Q: What does r2SCAN+U give for CaMnSi2O6 in C2/c, #15?
A: The average Bader volume of Ca is 11.9 Å³, the average Bader volume of Mn is 9.5 Å³, the average Bader volume of Si is 2.8 Å³ and the average Bader volume of O is 14.8 Å³.

Task: estimate the r²SCAN result for PtSn2 in P2_1/c, #14.
Answer: computed bandgap 0.0 eV

Task: estimate the r²SCAN result for MoMn4Ir in F-43m, #216.
Answer: unsigned quadrupole coupling constant (QCC) of Mn 30.0 MHz and highest Mn NQR frequency 9.01 MHz

Task: estimate the r²SCAN result for Pd2AuIn in Pmma, #51.
Answer: E_form -0.4 eV per atom